First-principles data

formula & symmetry & case & method & remark & total spin moment per cell [μB] & max. atomic spin moment m$_s$ [μB] \\
\hline
Cd5S3Se2 & Cm & As substituting for Se (site 1 of 2), 1 in 6 & DFT-LDA & doubtful: the moment doesn't fit the electron count, so bands are partly filled on this k-mesh & 0.556 & 0.244 \\
M-type LuTaO$_4$ & - & Sr at the Lu position, substituted fraction x = 1/4 & DFT (PBE) & doubtful & 0.899 & 0.073 \\